Calculated properties

When neutral antisite magnesium on the indium sublattice in AlIn₂Mg₉ [P4/mmm, #123] (48-atom cell, from the pure elements) is calculated with MACE-MPA-0 (machine-learned potential), the formation energy E_f is 0.39 eV.